First-principles data

When an O atom (bonded to 1 In, 1 Ga and 1 Zn at 1.77 to 2.09 Å) in amorphous InGaZnO4 of low density (5.24 g/cm³) (defect-free, quenched sample 2) is calculated with r2SCAN (remark: such values missed their lab check; a learned potential made the glass), the quadrupole coupling C_Q of ¹⁷O is 4.40 MHz and the field-gradient asymmetry η is 0.68.